Simulation summary

At the DFT-r2SCAN level, a (100) slab of Ag5Cu2 intermetallic (C2/m) (9.5 Å film) shows a ⟨dNN⟩ of 2.647 angstrom, a z_max − z_min of the slab's atomic positions of 8.861 angstrom and a minimum nearest-neighbour distance of 2.574 angstrom.